Calculated properties

formula, symmetry, method, mean atomic volume [Å³ per atom]
trigonal Ba8CaSe3Te6, P31m, PET-MAD-S 1.6 (machine-learned potential), 40